Computed values

formula, symmetry, system, functional, lattice constant a [Å], lattice constant c [Å], density [g/cm³], mean distance to the nearest neighbour [Å], shortest distance from S to its first shell of neighbours [Å], longest distance from S to its first shell of neighbours [Å]
Sc2CuS3Se, P-6m2, +1.5% uniaxial strain along [11-20], PBE+D3(BJ), 3.741, 11.99, 3.715, 2.431, 2.172, 2.474